With r2SCAN+rVV10, we obtain for Na3Ag3Mn3Te5S [Cm, no. 8] (pair in the close arrangement) (remark: not the ground state; doubtful: it includes the strain energy of another functional's geometry) an interaction energy of the pair (negative for attraction) of -0.292 eV. With DFT (PBEsol), we obtain for the point defect Bi_Te (site 2 of 2) in WMo2Se2Te4 [P-6m2, no. 187] (1 in every 16 substituted) (remark: doubtful: it includes the strain energy of another functional's geometry) a substitution energy of 1.43 eV. With DFT (PBEsol), we obtain for MgCu6Zn6 [P6/mmm, no. 191] (remark: doubtful) a density of states within about 0.4 eV of the Fermi level of 0.298 states/eV per atom. With r2SCAN meta-GGA, we obtain for AgInSn [F-43m, no. 216] (remark: doubtful) a density of states within about 0.4 eV of the Fermi level of 0.321 states/eV per atom. Calculations on the point defect O_N (site 2 of 8) in In5Ga2AlN8 [P3m1, no. 156] (1 in every 24 substituted) with r2SCAN meta-GGA yield a substitution energy of -2.20 eV. With r2SCAN meta-GGA, we obtain for Fe substituting for V in paramontroseite VO2 [Pnma] (1 in 8) a lattice constant a of 9.238 Å, a lattice constant b of 2.875 Å, a lattice constant c of 4.814 Å, a mean distance from the doped site to its 6 nearest neighbours of 1.984 Å and a change in volume per atom of 0.984 %. With r2SCAN+D4, we obtain for Ba2Sr2P2O [I4/mmm] a computed band gap of 0.92 eV. Calculations on a neutral Os interstitial in PbOsO3 [I41/amd] (40-atom cell) with DFT (PBEsol) yield a density of states within about 0.4 eV of the Fermi level of 0.531 states/eV per atom. Calculations on the neutral point defect O_i in IrIn2BiO8 [Cmmm, no. 65] (supercell size: 24 atoms) with mBEEF (remark: not the ground state) yield a net spin moment of the cell of 4 μB and a largest spin moment on one atom of 1.069 μB. With r2SCAN meta-GGA, we obtain for YInSe3(11-20) surface [R3c, no. 161] (film thickness 10.6 Å) an electron affinity of 4.70 eV. With rVV10, we obtain for the neutral point defect C_Zn in SrZnC2N4 [P21/m, no. 11] (32-atom supercell, referenced to the pure elements) (remark: doubtful: it includes the strain energy of another functional's geometry) a formation energy of 3.27 eV. Calculations on the neutral point defect As_i in Ga4Al3As7 [P1, no. 1] (42-atom supercell, referenced to the pure elements) with r2SCAN+D3(BJ) (remark: doubtful: it includes the strain energy of another functional's geometry) yield a formation energy of 3.61 eV. With DFT (PBEsol), we obtain for Sc2AsS(11-20) surface [R-3m, no. 166] (film thickness 9.3 Å) a work function of 3.51 eV. Calculations on the point defect Ca_Ta in M'-yttrium tantalate [P2/c, no. 13] (1 in every 4 substituted) with r2SCAN meta-GGA yield a substitution energy of 8.45 eV. Calculations on a neutral Cu-on-Si antisite (next to 6 Cu and 3 Mg) in MgCuSi [P31m] (27-atom cell, from the pure elements) with DFT (PBEsol) yield a formation energy of 0.15 eV. Calculations on Ca2AlBiO6(010) surface [P21/c, no. 14] (film thickness 5.6 Å) with DFT (PBEsol) yield a surface energy of 1.12 J/m2. With r2SCAN meta-GGA, we obtain for HgZn2S2Se(11-20) surface [R3m, no. 160] (film thickness 7.9 Å) an ionization energy of 5.94 eV. With MS0, we obtain for a neutral Ge-on-Nb antisite in NbPtGe [P-6m2] (36-atom cell) a density of states within about 0.4 eV of the Fermi level of 0.586 states/eV per atom. Calculations on the neutral point defect V_Si (next to 2 Ge, 2 Mo, 2 Si and 2 Ta) in TaMo3Ge4Si4 [Pm, no. 6] (supercell size: 24 atoms) with TM yield a density of states within about 0.4 eV of the Fermi level of 0.408 states/eV per atom. With HSEsol, we obtain for a film with its surfaces parallel to the (110) planes of Ba5Mg4Ga (~9 Å thick ({110} of the parent cubic lattice), outermost Ga replaced by Ge) a computed band gap of 0.00 eV. Calculations on the point defect Ni_Co in Pt2Co2SiGe [P4mm, no. 99] (dopant: Ni, 25%) with HSE06 hybrid DFT (remark: doubtful: the cell isn't fully relaxed) yield a density of states within about 0.4 eV of the Fermi level of 0.181 states/eV per atom, a spin polarisation near the Fermi level of -34.88 %, a net spin moment of the cell of 3.12 μB and a largest spin moment on one atom of 1.691 μB. Calculations on CaMgNi2In4(010) surface [Amm2, no. 38] (film thickness 4.2 Å) with r2SCAN meta-GGA yield a mean distance to the nearest neighbour of 2.567 Å, a distance between the film's outermost nuclei of 2.962 Å and a shortest distance between two atoms of 2.527 Å. Calculations on the neutral point defect Al_Zn (next to 2 Al and 10 Zn) in Zn7Al [Fm-3m, no. 225] (32-atom supercell, Al-rich conditions) with DFT (PBEsol) yield a formation energy of 0.04 eV. With r2SCAN+D3(BJ)-ATM, we obtain for a 2D sheet of Hf2NbTe6 a density of states within about 0.4 eV of the Fermi level of 0.470 states/eV per atom.